DFT results

| Formula | Space group | System | Method | Result |
|---|---|---|---|---|
| TaO(AsO4) | P212121 | - | r²SCAN, of the electrons alone, at long wavelengths | n 1.898; Δn 0.084 |
| Ti2ZrS6 | C2/m | no spin | r²SCAN+rVV10 | mean atomic volume 20.5 Å³ per atom |